formula, symmetry, case, theory, remark, result
"single Hf atom on a pristine 2D GaSe sheet, one monolayer thick and freestanding", -, -, r2SCAN+rVV10, "not checked against measurements; a trap on the path costs more to leave; the highest hop lies on one face, not in the crossing; assumes that the spin changes freely", "Eb for penetration through the sheet, from the landing site 0.06 eV"
amorphous In-Zn oxide (In:Zn = 1:3), -, "O atom (bonded to 1 In and 3 Zn at 1.89 to 2.41 Å), defect-free, quenched sample 4", HSE06 on r2SCAN geometries, "such values missed their lab check; a learned potential made the glass; the sign means little, as η is near 1", oxygen-17 quadrupolar coupling C_Q 1.36 MHz
gas-phase reaction Zr(NMe2)4 → ZrH(NMe2)3 + MeN=CH2, -, -, ωB97M-V//PBE0-D3(BJ), not checked against measurements, "molar enthalpy of reaction, Δ_rH_m, at 298 K 184.3 kJ mol⁻¹; reaction Gibbs free energy at 298 K and 1 bar 136 kJ mol⁻¹; reaction Gibbs free energy at 500 K and 1 bar 101 kJ mol⁻¹; reaction Gibbs free energy at 700 K and 1 bar 65 kJ mol⁻¹"
InGaZnO4, P2/m, "interstitial F next to interstitial F, Ga and Zn ordered in rows, charge -1, spin 1/2, about Cs symmetry, nucleus: Ga with 1 F at 1.89 Å and 5 O at 1.91 to 2.11 Å, 1.91 Å from the atom with the most spin, mean of 2 alike", HSE06, this charge is never the stable one, ⁶⁹Ga quadrupole coupling constant -23.7 MHz; EFG asymmetry parameter η 0.82; net spin within the atom's Voronoi cell -0.007 electrons; PAW-sphere s spin population of the atom -0.004 electrons; site-projected net spin of p character (PAW sphere) -0.007 electrons; d-projected spin magnetization within the atom's PAW sphere -0.001 electrons
rutile TiO2, P42/mnm, interstitial Mn, r2SCAN, a lower state may be missing, "m_loc(Mn), q = +4, PAW-sphere projection 2.73 Bohr magnetons; m_loc(Mn), q = +2, PAW-sphere projection 3.22 Bohr magnetons"
the gas-phase dissociative electron attachment e⁻ + SiHI → SiH + I⁻, -, -, B2GP-PLYP-D3(BJ)//ωB97X-D3(BJ), not checked against measurements, 0 K thermochemical limit for the reaction 0.07 eV
the gas-phase dissociative electron attachment e⁻ + IrO2H → IrO2 + H⁻, -, -, CCSD(T)//ωB97X-D3(BJ), not checked against measurements; some of this molecule's thresholds have a large triples correction, 0 K thermochemical limit for the reaction 2.80 eV
F transfer from Al(N(CH3)2)3F* to the Al/Rh-terminated RhAl(110) surface to give Al(N(CH3)2)3* and F*, -, -, optB88-vdW//rev-vdW-DF2, this method puts whole depositions too far uphill, ΔE_rxn (species adsorbed separately) 0.34 eV